DFT results

* Cu8Rh [I4/mmm, #139]: DFT-r2SCAN share of the positive part of the expansion at 300 K that modes with a negative Grüneisen parameter cancel, by r2SCAN 0.00 %
* As3InRh4 [Imm2, #44]: DFT-r2SCAN share of the positive part of the expansion at 300 K that modes with a negative Grüneisen parameter cancel, by r2SCAN 0.00 %